DFT results

Task: estimate the GFN1-xTB (tight binding) result for PbGe14Si (P3m1) (at 2 GPa).
Answer: volume 24.4 Å³/atom

Task: estimate the DFT (PBEsol) result for Ag2Al4IrPt (P4mm, tetragonal).
Answer: volume 15.0 Å³/atom

Q: What does PET-OMat-S (machine-learned potential) give for Mo3Nb4Ni2 (P-3m1, trigonal)?
A: The volume is 15.9 Å³/atom.

Q: What does PET-MAD-S 1.6 (machine-learned potential) give for Br2O2Te (P4/mmm, tetragonal)?
A: The volume is 24.1 Å³/atom.

Task: estimate the MACE-MPA-0 (machine-learned potential) result for IInO6Pb (P312, trigonal).
Answer: volume 15.7 Å³/atom

Task: estimate the r²SCAN+rVV10 result for O9Si4Sn (C2, monoclinic) (pressurized to 3 GPa).
Answer: volume 10.8 Å³/atom

Q: What does PET-OMAD-S (machine-learned potential) give for Mg2Pb3S8Sn3 (Cm, monoclinic)?
A: The volume is 22.8 Å³/atom.

Task: estimate the hybrid DFT (HSE06) result for VAl4 (I4/m).
Answer: volume 14.9 Å³/atom